{"compound": "trigonal CV2", "space_group": "P-3m1", "system": "uniaxial [11-20] strain of -1.2%", "method": "MS-B86bl", "remark": "doubtful", "avg. Fermi velocity v_F [10⁵ m/s]": 2.242}
{"compound": "trigonal Sc3HfSn2C2", "space_group": "P3m1", "method": "DFT (r2SCAN)", "resistivity ρ at 300 K [μΩ·cm]": 24}